r²SCAN gives PaNiAg₄ (space group C2, monoclinic) a density of 11.38 g/cm³, an energy above competing phases of 35 meV/atom, a cohesive energy of 3.82 eV/atom and a states at Fermi level of 0.45 per eV per atom. r²SCAN predicts that Ca₂YP (space group I4/mmm, tetragonal) has a volume of 28.3 Å³/atom. HSE06 predicts that NiAl₂GeO₆ (space group R3, rhombohedral) has a Young's modulus in HSE06 of 344 GPa, a shear modulus of 136 GPa and a bulk modulus in HSE06 of 242 GPa. r2SCAN+rVV10 gives Sc₂VTe₅ (space group R-3m, rhombohedral) a density of 5.54 g/cm³, an energy above competing phases of 133 meV/atom, a cohesive energy of 4.21 eV/atom and a states at Fermi level of 0.30 per eV per atom.